DFT results

BCl₃ on an amorphous HfO₂ film surface with [OH] = 6.7 nm⁻², molecular adsorbate, areal density 0.84 nm⁻² / r²SCAN+rVV10 (remark: one small patch, and a learned potential made the glass; a bond of the surface opens) / closest bonding distance of adsorbate Cl to surface Hf: 2.83 angstrom / closest bonding distance of adsorbate B to surface O: 1.40 angstrom / minimum H-bond length, surface O-H···Cl (H···acceptor distance): 2.05 angstrom / largest change in d(B–Cl) from the free to the adsorbed molecule: 0.232 angstrom